Simulation summary

Crystal, Case, Method, Average Born effective charge of N perpendicular to the c axis [e], Mean Born effective charge of nitrogen parallel to the c axis [e]
wurtzite AlN co-doped with Zn (25% of cation sites) and Ge (25% of cation sites), "fully relaxed Al24Zn12Ge12N48 supercell, one special quasi-random structure", r2SCAN+rVV10, -2.55, -2.67
wurtzite Al0.75Sc0.25N doped with 8.33% Ga on the cation sites, "(0001) thin film under 0% biaxial strain, one quasirandom Al32Sc12Ga4N48 supercell", r2SCAN+rVV10, -2.71, -2.86
wurtzite AlN with Ca on 8.33% of the cation sites and Hf on 8.33% of the cation sites, "(0001) film at +1% biaxial strain, one quasi-random Al40Ca4Hf4N48 cell", r2SCAN+rVV10, -2.62, -2.81
wurtzite Al0.83Sc0.17N doped with 8.33% Y on the cation sites, "fully relaxed Al36Sc8Y4N48 supercell, one special quasi-random structure", r2SCAN+rVV10, -2.72, -2.87
wurtzite Al0.75Sc0.25N with Mg on 12.5% of the cation sites and compensating vacancies on 4.17% of the N sites, "stress-free, one quasi-random Al30Sc12Mg6N46 cell", r2SCAN+rVV10, -2.69, -2.85
wurtzite Al0.75Sc0.25N doped with 16.7% Ga on the cation sites, "(0001) thin film under -3% biaxial strain, one quasirandom Al28Sc12Ga8N48 supercell", r2SCAN+rVV10, -2.71, -2.82
wurtzite Al0.75Sc0.25N with 12.5% Zn on the cation sublattice compensated by V_N on 4.17% of N sites, "fully relaxed Al30Sc12Zn6N46 supercell, one special quasi-random structure", r2SCAN+rVV10, -2.69, -2.90
wurtzite AlN co-doped with Mg (8.33% of cation sites) and Si (8.33% of cation sites), "fully relaxed Al40Mg4Si4N48 supercell, one special quasi-random structure", r2SCAN+rVV10, -2.52, -2.67